DFT results

Crystal & Symmetry & Functional & ΔE$_{f}$ [eV/atom] \\
\hline
BiGaGeSe & P3m1, #156 & HSE06+D3(BJ) & -0.19 \\
FeMnSnV & F$\bar{4}$3m, #216 & MS-PBEl & -0.10 \\